DFT results

1. Si, substitutional Fe atom (FeSi), charge +1, spin 3/2, about Cs symmetry, nucleus: Si with 3 Si at 2.35 Å and 1 Fe at 2.43 Å, 2.43 Å from the atom with the most spin: PBEsol on HSE06 geometries (remark: not fully relaxed; another electronic state than HSE06's; may be spin-contaminated; not a gapped ground state in this method; sensitive to the k-mesh) spin-up minus spin-down electron count in the atom's Voronoi cell -0.032 electrons